Formula & System & Theory & Remark & Ir 4f7/2 core-level binding energy (CLBE, Fermi-level reference, aligned to one measured peak) [eV] & ΔE$_{B}$(Ir 4f7/2) relative to the substrate line [eV] \\
\hline
pristine Ir(111) & surface Ir atom (bonded to 9 Ir, and to Si of the adsorbate; 0.1 Å above the adsorbate-free surface's top heavy atom; one of 3 alike) beside reacted Si2Cl6 (split into Cl2Si (on Ir), Cl3Si (on Ir) and Cl (on Ir)), 0.98 nm⁻² coverage & RPBE ΔSCF on r²SCAN+rVV10 geometries & its lab check passed, but had no case like this; other products may be lower & 60.47 & -0.34 \\